Q: What does r²SCAN+rVV10 give for AgBiAuTe3 [P21/m]?
A: The worst-axis ρ0λ is 34.6 ×10⁻¹⁶ Ω m².

Q: What does r2SCAN give for Cr2CoNi3 [P2/c]?
A: The worst-axis ρ0λ is 24.2 ×10⁻¹⁶ Ω m².

Q: What does r2SCAN give for Sr2PtIrN2 [Pmmm, orthorhombic]?
A: The worst-axis ρ0λ is 143 ×10⁻¹⁶ Ω m².

Task: estimate the r2SCAN result for Ti2Rh3Al [P-3m1, trigonal].
Answer: worst-axis ρ0λ 19.3 ×10⁻¹⁶ Ω m²

Task: estimate the r2SCAN result for Sc6GeTe5 [C2/m, monoclinic].
Answer: worst-axis ρ0λ 24.8 ×10⁻¹⁶ Ω m²

Task: estimate the r2SCAN result for Ti4Mo2C3As3 [C2/c].
Answer: worst-axis ρ0λ 31.8 ×10⁻¹⁶ Ω m²

Task: estimate the r2SCAN result for Rh2Zn2Al7 [C2/m].
Answer: worst-axis ρ0λ 25.3 ×10⁻¹⁶ Ω m²

Q: What does r2SCAN give for Ag2GaAl6 [Immm, orthorhombic]?
A: The worst-axis ρ0λ is 9.35 ×10⁻¹⁶ Ω m².

Task: estimate the r2SCAN result for YCu2ZnGa [Imm2, orthorhombic].
Answer: worst-axis ρ0λ 11.3 ×10⁻¹⁶ Ω m²

Task: estimate the r²SCAN+rVV10 result for Nb4Pd3Se12 [C2/m, monoclinic].
Answer: worst-axis ρ0λ 450 ×10⁻¹⁶ Ω m²

Task: estimate the r2SCAN result for TaPd9In2 [P4/mmm].
Answer: worst-axis ρ0λ 44.5 ×10⁻¹⁶ Ω m²

Q: What does r2SCAN give for Ag2Zn3Al7 [P2/m, monoclinic]?
A: The worst-axis ρ0λ is 12.7 ×10⁻¹⁶ Ω m².

Q: What does r2SCAN give for AgGa6Sn [P-1, triclinic]?
A: The worst-axis ρ0λ is 11.6 ×10⁻¹⁶ Ω m².

Task: estimate the r2SCAN result for Pd8In2Sb [C2/m, monoclinic].
Answer: worst-axis ρ0λ 12.5 ×10⁻¹⁶ Ω m²

Q: What does r²SCAN+rVV10 give for Ba2GaN [Pnma, orthorhombic]?
A: The worst-axis ρ0λ is 79.1 ×10⁻¹⁶ Ω m².

Task: estimate the r2SCAN result for Cu3Zn4Ga [Pmma, orthorhombic].
Answer: worst-axis ρ0λ 12.0 ×10⁻¹⁶ Ω m²

Q: What does r2SCAN give for Nb5Mo4 [I4/mmm]?
A: The worst-axis ρ0λ is 9.49 ×10⁻¹⁶ Ω m².

Q: What does r2SCAN give for Sc5HfAu6 [Immm, orthorhombic]?
A: The worst-axis ρ0λ is 17.8 ×10⁻¹⁶ Ω m².

Task: estimate the r2SCAN result for Dy2Al3Ge4 [Cmce].
Answer: worst-axis ρ0λ 73.9 ×10⁻¹⁶ Ω m²

Task: estimate the r2SCAN result for Y6SbS4 [Cmcm, orthorhombic].
Answer: worst-axis ρ0λ 36.8 ×10⁻¹⁶ Ω m²

Q: What does r2SCAN give for Cu2Al3 [R-3m, rhombohedral]?
A: The worst-axis ρ0λ is 14.9 ×10⁻¹⁶ Ω m².

Q: What does r2SCAN give for Ca2Ni3Cu4 [Fmmm, orthorhombic]?
A: The worst-axis ρ0λ is 19.1 ×10⁻¹⁶ Ω m².

Q: What does r2SCAN give for Ba3Ni4Ge4 [Immm, orthorhombic]?
A: The worst-axis ρ0λ is 45.6 ×10⁻¹⁶ Ω m².

Task: estimate the r2SCAN result for Pt2Ga5 [C2/c, monoclinic].
Answer: worst-axis ρ0λ 33.7 ×10⁻¹⁶ Ω m²

Q: What does r2SCAN give for ordered Ni3In0.2Al0.8 [P4/mmm, tetragonal]?
A: The worst-axis ρ0λ is 17.3 ×10⁻¹⁶ Ω m² and the spin polarization P of the electric current is 14 %.

Task: estimate the r2SCAN result for ScCoSn3 [Cmmm, orthorhombic].
Answer: worst-axis ρ0λ 61.0 ×10⁻¹⁶ Ω m²

Task: estimate the r2SCAN result for Sr2Ir2InSi [P4mm, tetragonal].
Answer: worst-axis ρ0λ 24.1 ×10⁻¹⁶ Ω m²

Q: What does r²SCAN+rVV10 give for Y2S [P-3m1]?
A: The worst-axis ρ0λ is 78.4 ×10⁻¹⁶ Ω m².

Task: estimate the r2SCAN result for Fe6NiIr [P4/mmm, tetragonal].
Answer: worst-axis ρ0λ 15.8 ×10⁻¹⁶ Ω m² and spin polarization P of the electric current 84 %

Q: What does r2SCAN give for Li2PaCoH8 [P2/m, monoclinic]?
A: The worst-axis ρ0λ is 75.9 ×10⁻¹⁶ Ω m² and the spin polarization P of the electric current is 84 %.

Task: estimate the r2SCAN result for MgAgAu2Zn [P2_1/m, monoclinic].
Answer: worst-axis ρ0λ 15.7 ×10⁻¹⁶ Ω m²

Q: What does r2SCAN give for ordered Li2Mg0.5Zn0.5Pt [P-4m2, tetragonal]?
A: The worst-axis ρ0λ is 16.5 ×10⁻¹⁶ Ω m².